Simulation summary

Within LDA, Li3PSeS3 in Amm2 (remark: doubtful: it includes the strain energy of another functional's geometry) is found to have an energy of formation of -0.98 eV/atom.